Simulation summary

With DFT-r2SCAN, we obtain for Ge on Si's site next to Si on N's site in beta-Si3N4 in P63/m (charge +2, Cs symmetry) an average distance between the defect Si atom and 3 neighboring N atoms of 1.703 angstrom and a total spin magnetic moment of 1 Bohr magnetons.